First-principles data

crystal & system & theory & remark & overall charge on the molecule by Bader partitioning [e] & molecular bond length [Å] & largest single-atom displacement of the glass network [Å] & strain energy stored in the glass [eV] \\
\hline
amorphous GeS2 & one CO molecule, at one cell's lowest site, centred 3.3 Å from the nearest atom of the undisturbed glass, closest contact C to S 3.17 Å, at rest & r²SCAN+rVV10 & a learned potential made the glass & -0.03 & 1.137 & 0.09 & 0.01 \\